Calculated properties

[G0W0@ωB97X-D3(BJ)//ωB97X-D3(BJ)] gaseous Se(NHMe)2, name: bis(methylamido)selenium (remark: not checked against measurements): electron binding energy of occupied level 12, numbered downward from the highest with degenerate levels taken together = 20.2 eV, electron binding energy of occupied level 13, numbered downward from the highest with degenerate levels taken together = 21.9 eV, electron binding energy of occupied level 14, numbered downward from the highest with degenerate levels taken together = 22.8 eV, electron binding energy of occupied level 15, numbered downward from the highest with degenerate levels taken together = 27.3 eV, electron binding energy of occupied level 16, numbered downward from the highest with degenerate levels taken together = 28.2 eV
[G0W0@ωB97X-D3(BJ)//ωB97X-D3(BJ)] gaseous CHF2CN, name: difluoroacetonitrile (remark: not checked against measurements): electron binding energy of occupied level 12, numbered downward from the highest with degenerate levels taken together = 40.5 eV